Computed values

monoclinic Ge2O8SiSn (C2/m), +0.5% uniaxial strain along [001] / PBEsol / longest O bond length in the first coordination shell 2.037 Å / mean transverse strain ε_trans -0.167 %
orthorhombic CuGaO2 (Cmc21), +1.5% biaxial strain in the (001) plane / rev-vdW-DF2 / longest O bond length in the first coordination shell 2.176 Å / out-of-plane strain normal to (001) -2.427 %
monoclinic BaO5Ti2 (C2/m), +3% biaxial strain in the (001) plane / PBE / longest O bond length in the first coordination shell 2.178 Å / out-of-plane strain normal to (001) -3.709 %
orthorhombic O3SnSr (Imma), +2.4% uniaxial strain along [100] / PBE / longest O bond length in the first coordination shell 2.106 Å / mean transverse strain ε_trans -0.517 %
orthorhombic HfNb3O8 (Immm), +3.6% biaxial strain in the (010) plane / r²SCAN / longest O bond length in the first coordination shell 2.242 Å / out-of-plane strain normal to (010) -1.817 %
orthorhombic CuLiO4V (Imma), -4.5% biaxial strain in the (010) plane / PBEsol / longest O bond length in the first coordination shell 2.011 Å
NbVO5 (Cm), -3.6% biaxial strain in the (001) plane / r²SCAN / longest O bond length in the first coordination shell 2.157 Å / out-of-plane strain normal to (001) 5.920 %
Y-123 (Ba2Cu3O7Y), -1% biaxial strain in the (001) plane / r²SCAN / longest O bond length in the first coordination shell 1.937 Å / out-of-plane strain normal to (001) 0.913 %
TiVO4 (Cmmm), +1.5% biaxial strain in the (100) plane / PBE / longest O bond length in the first coordination shell 2.060 Å / out-of-plane strain normal to (100) -0.534 %
orthorhombic ordered Ge0.5Si0.5O2 (Fmmm), at 3 GPa / PBE / longest O bond length in the first coordination shell 1.740 Å / relative change in volume ΔV/V_0 -2.620 %
Ba2LaCu3O7 (Pmmm), -1.6% biaxial strain in the (001) plane / PBEsol / longest O bond length in the first coordination shell 1.943 Å / out-of-plane strain normal to (001) 1.375 %
monoclinic GeIn2O7Si (Cm), +1.2% biaxial strain in the (010) plane / PBE / longest O bond length in the first coordination shell 1.774 Å / out-of-plane strain normal to (010) -1.328 %